DFT results

[ωB97X-D3(BJ)] pre-reaction complex of the gas-phase protolysis TaBr5 + (CH3)2NNH2 → Ta(CH3N(CH3)NH)Br4 + HBr, spin singlet: H–Br separation for the bond created by the reaction = 2.72 Å, Mayer bond index of the H-Br bond that the reaction creates = 0.00
[ωB97X-D3(BJ)] ScBr3···CH3SH precursor complex on the gas-phase protolysis pathway to Sc(CH3S)Br2 + HBr, spin singlet: H–Br separation for the bond created by the reaction = 3.57 Å, Mayer bond index of the H-Br bond that the reaction creates = 0.00